InAl4Sb5 (I-4m2) by PBEsol => bulk modulus 52 GPa
Pt5Cu (C2/m) by MACE-MPA-0 (machine-learned potential) => bulk modulus 235 GPa
Sr₂PdCuAs₂ (P6̄m2, No. 187) by PBEsol => bulk modulus 68 GPa
K₂TeIBr₃ (Fmm2, No. 42) by HSE06 => bulk modulus 9 GPa
VMn2Al5 (I4/mmm) by SevenNet-0 (machine-learned potential) (remark: doubtful: it relaxed to a cell whose proportions differ from the given one's by over 8%) => bulk modulus 117 GPa
Hf₂Zr₄CO₂ (C2/m, No. 12) by PBEsol => bulk modulus 174 GPa
Y3Se2 (R-3c) by PBEsol => bulk modulus 71 GPa
VMo₄Sn (Cmmm, No. 65) by MACE-MPA-0 (machine-learned potential) => bulk modulus 198 GPa
ordered PbS₀.₅Se₀.₅ (Fmmm, No. 69) by PET-MAD-S 1.6 (machine-learned potential) => bulk modulus 52 GPa
BaCaAg₂SeTeF₂ (Imm2, No. 44) by SevenNet-l3i5 (machine-learned potential) => bulk modulus 44 GPa
BaNi2Ge (R-3m) by PBEsol => bulk modulus 74 GPa
ordered In₀.₅Al₀.₅P₀.₂₅Sb₀.₇₅ (Cm, No. 8) by PET-MAD-S 1.6 (machine-learned potential) => bulk modulus 51 GPa
Hg3SSe2 (Cc) by PBEsol => bulk modulus 54 GPa
MgZr₃Ir₂NiAlGa (Pm, No. 6) by SevenNet-0 (machine-learned potential) => bulk modulus 120 GPa
IrAg2Zn8 (Immm) by PBEsol => bulk modulus 117 GPa
Nb₂Pt₃ (Immm, No. 71) by PET-MAD-S 1.6 (machine-learned potential) => bulk modulus 208 GPa